LiNbCoAl [F-43m], Hf substituting for Nb, 1 in 16 by DFT (r2SCAN) -> calculated widest gap near the Fermi level 0.682 eV, calculated gap between filled and empty levels 0.000 eV
trigonal AuCu5Sn4Bi2 [P3m1, no. 156] by hybrid DFT (HSE06) -> density of states within about 0.4 eV of the Fermi level 0.348 states/eV per atom
tetragonal SrLaY2Co [P4/mmm, no. 123] by hybrid DFT (HSE06) -> density of states within about 0.4 eV of the Fermi level 0.887 states/eV per atom
BaGeP2 [I-42d] by DFT (r2SCAN) -> elastic constant C33 54.08 GPa, elastic constant C44 23.41 GPa, Poisson's ratio (Hill average) 0.287, longitudinal speed of sound in a polycrystal 4.438 km/s, transverse speed of sound in a polycrystal 2.427 km/s, elastic Debye temperature 272.2 K
TaNb2WP4 [Pmm2], neutral N interstitial, 32-atom cell, from the pure elements by hybrid DFT (HSE06) (remark: doubtful: it includes the strain energy of another functional's geometry) -> formation energy 1.83 eV
Ru5Pt3 [Cmm2], neutral Pt-on-Ru antisite (next to 6 Pt and 6 Ru), 32-atom cell by DFT (r2SCAN) -> mean outward shift of the defect site's first shell of neighbours 0.026 Å, largest shift of a host atom 0.036 Å
(11-20) rhombohedral BaLa2Co surface [R3m, no. 160], 4.1 Å film by DFT-PBEsol -> mean distance to the nearest neighbour 2.747 Å, distance between the film's outermost nuclei 3.836 Å, shortest distance between two atoms 2.599 Å
Cd2HgZnS4 [Pmm2], neutral Zn-on-Cd antisite, 32-atom cell, from the pure elements by DFT-PBEsol -> formation energy -0.30 eV
monoclinic In2S2Se [C2/c, no. 15] by DFT-PBEsol -> density of states within about 0.4 eV of the Fermi level 0.265 states/eV per atom
Ba3GeO5 [P-43m] by DD-r²SCANH -> calculated widest gap near the Fermi level 5.097 eV, calculated gap between filled and empty levels 5.097 eV
Cs2SrPb2Se4 [C2/m], neutral Se vacancy (7-fold site), 27-atom cell by DFT (r2SCAN) -> largest shift of a host atom 0.275 Å
(0 0 1) triclinic Ag7Cu2 surface [P-1, no. 2], 12.0 Å film by MACE-MPA-0 (machine-learned potential) -> surface energy 0.96 J/m2
MgCu2SiSe4 [I-42m], (100) surface, 8.5 Å film by hybrid DFT (HSE06) (remark: doubtful: the cells may differ in a second way, such as a distortion that only some of them made, so their differences needn't come from the stated change) -> calculated band gap 1.63 eV
HBiSe2O6 [Cmc21], neutral Bi-on-Se antisite (site 2 of 2), 60-atom cell by HSE06+D3(BJ) -> calculated widest gap near the Fermi level 3.360 eV, calculated gap between filled and empty levels 1.066 eV, net spin moment of the cell 1 μB, largest spin moment on one atom 0.185 μB
Ti2GaC MAX phase [P63/mmc], Fe substituting for Ga, 1 in 8 by HISS (remark: doubtful) -> net spin moment of the cell 1.654 μB
(1 1 0) tetragonal Ba3MgAg2 surface [P4/mmm, no. 123], 8.6 Å film by HISS -> calculated band gap 0.00 eV
hexagonal Y3RhPd2Sn3 [P-62m, no. 189] by DFT-PBEsol (remark: without LO-TO splitting) -> highest zone-center phonon frequency 198 cm-1
(11-20) rhombohedral In3Ga2P2Sb3 surface [R3m, no. 160], 4.3 Å film by hybrid DFT (HSE06) -> ionization energy 5.46 eV
rhombohedral KSr2InBr6 [R3, no. 146], neutral K antisite on the Sr site (site 2 of 2), 30-atom cell by AM05 -> net spin moment of the cell 0.997 μB, largest spin moment on one atom 0.341 μB
Ta3MoS6Se2 [Imm2], neutral N interstitial, 24-atom cell, from the pure elements by SOGGA (remark: doubtful: it includes the strain energy of another functional's geometry) -> formation energy 1.03 eV
(1 1 1) cubic YbPb3 surface [Pm-3m, no. 221], 5.6 Å film by BLYP (remark: doubtful: it includes the strain energy of another functional's geometry) -> surface energy 0.20 J/m2
Sn4PSe3 [I4/mmm] by DFT (r2SCAN) -> formation energy -0.27 eV/atom
AuSnBi2 [Pmmn] by optB88-vdW -> density of states within about 0.2 eV of the Fermi level 0.466 states/eV per atom
(1 1 0) monoclinic Sc8PdCu2 surface [C2/m, no. 12], 8.9 Å film by DFT (r2SCAN) -> work function 3.08 eV